Computed values

Compound; Symmetry; Functional; Computed G₀W₀ quasiparticle gap (excitonic effects neglected) [eV]
antifluorite Na₂Se; Fm-3m; G0W0 from r2SCAN, before the exciton; 4.22
filled ice Ic (H₂·H₂O); P4₁2₁2; G0W0 from r2SCAN, before the exciton; 11.96
LiLa₂HO₃; Immm; G0W0 from r2SCAN, before the exciton; 3.87
ordered RbAcSe₀.₅S₁.₅; R3m; G0W0 from r2SCAN, before the exciton; 4.22
Rb₂S₂; Immm; G0W0 from r2SCAN, before the exciton; 4.18
wurtzite LiF; -; G0W0 from r2SCAN, before the exciton; 13.19
Cs₂NaInBr₆; Fm-3m; G0W0 from r2SCAN, before the exciton; 4.49
RbGeH₃; Pnma; G0W0 from r2SCAN, before the exciton; 4.58
Tl₄TeO₅; P-1; G0W0 from r2SCAN, before the exciton; 2.74
Li₂C₂O₄; C2/m; G0W0 from r2SCAN, before the exciton; 6.71
Sr2BN2I; P-6m2; G0W0 from r2SCAN, before the exciton; 4.31
Na2Ca3Si3O10; C2/c; G0W0 from r2SCAN, before the exciton; 7.75
BeSO₄; I-43d; G0W0 from r2SCAN, before the exciton; 10.61
Cs2CaCl4; I4/mmm; G0W0 from r2SCAN, before the exciton; 8.30
LaNb₂VO₆; Amm2; G0W0 from r2SCAN, before the exciton; 1.59
Cs₂ScGaS₄; C2; G0W0 from r2SCAN, before the exciton; 5.02